First-principles data

1. H-covered Si(001)-2×1, strained by −1.5% in its plane, reaction GeH4(g) + H* → GeH3* + H2(g) (exchange with a surface group; the molecule's Ge atom gives one of its own H atoms to the leaving group, and takes the surface's) at a surface Si atom, 2.29 nm² cell: r²SCAN+rVV10 (remark: not checked against measurements) adsorption energy before reaction (negative if bound) -0.17 eV, reaction energy (from the separated reactants to the separated products) -0.30 eV, reaction energy (from the separated reactants to the adsorbed products, before desorption) -0.32 eV, desorption energy of the gaseous product 0.02 eV
2. SiO2(101) surface (α-cristobalite) bearing 4.9 OH/nm² as single silanols, reaction Sn-O-H* + HfCl4 → Sn-O-HfCl3* + HCl (next cycle's ligand exchange; following O-H* + SnCl4 → O-SnCl3* + HCl and then O-SnCl3* + H2O → O-SnCl2(OH)* + HCl and then O-SnCl2(OH)* + H2O → O-SnCl(OH)2* + HCl and then O-SnCl(OH)2* + H2O → O-Sn(OH)3* + HCl; the grafted Sn is bonded to one O and one OH of the surface), 1.63 nm² slab cell: HSE06-D3(BJ)//r²SCAN+rVV10 (remark: not checked against measurements) adsorption energy before reaction (negative if bound) -1.86 eV, reaction energy (from the separated reactants to the separated products) -0.38 eV, reaction energy (from the separated reactants to the separated products, at the best site found) -0.65 eV, reaction energy (from the separated reactants to the adsorbed products, before desorption) -0.78 eV, desorption energy of the gaseous product 0.40 eV